Simulation summary

monoclinic hafnium oxide (space group P2_1/c), tin–hydrogen complex (Sn_{Hf}–H_{i}), net spin 0 μB at charge +1 and 1 μB at charge 0 by HISS (remark: one charge is never the lowest (negative U); the host also self-traps holes; such values missed their lab check) -> vertical photoluminescence energy for hole capture at charge 0 3.67 eV, vertical optical ionization energy, hole to the valence band, initial charge state +1 6.50 eV